Calculated properties

K2S2O5 (P2_1/m, no. 11)
functional: DFT (r2SCAN)
vibrational free energy F_vib at T = 50 K: 71 meV per atom
vibrational free energy F_vib at T = 100 K: 67 meV per atom
vibrational free energy F_vib at T = 200 K: 51 meV per atom
vibrational free energy F_vib at T = 298 K: 28 meV per atom
vibrational free energy F_vib at T = 600 K: -80 meV per atom
vibrational free energy F_vib at T = 1000 K: -276 meV per atom